Calculated properties

ZrHfS₃Se (space group C2/m, #12), 2D slab, 2 layers thick by WC => electron affinity (EA) 5.3 eV
SrTeF₆ (space group C2/m, #12), (100) facet, 8.9 Å slab by mBEEF => electron affinity (EA) 2.6 eV
Ni₃K₂S₄ (space group Fddd, #70), (010) facet, 5.0 Å slab by HSE => electron affinity (EA) 2.9 eV
Zn3S2Te (space group P3m1), (11-20) surface, 7.9 Å film by GGA-PBEsol => electron affinity (EA) 3.6 eV
yttrium selenide fluoride (YSeF) (space group P6₃/mmc, #194), (112̄0) facet, 3.9 Å slab by GGA-PBEsol => electron affinity (EA) 5.0 eV
ZnCdS₂ (space group Pna2₁, #33), (010) facet, 11.9 Å slab by vdW-DF2 => electron affinity (EA) 4.6 eV
Al₂BPAs₂ (space group P3m1, #156), (112̄0) facet, 7.5 Å slab by DFT-LDA => electron affinity (EA) 4.7 eV
MgH₂OCl₂ (space group Pnma, #62), (100) facet, 4.4 Å slab by r²SCAN => electron affinity (EA) 1.9 eV
Pb₆Se₅ (space group C2/m, #12), (010) facet, 12.6 Å slab by HSE (remark: doubtful: this k-mesh is coarse for a metal) => electron affinity (EA) 3.9 eV
AlIn₄AsSb₄ (space group Imm2, #44), (100) facet, 9.0 Å slab by GGA-PBEsol => electron affinity (EA) 4.0 eV
Ga₅NP₄ (space group Imm2, #44), (100) facet, 3.7 Å slab by r²SCAN => electron affinity (EA) 3.6 eV
ZrSnSe4 (space group P2/c), sheet, 1 layer by DFT-LDA => electron affinity (EA) 5.7 eV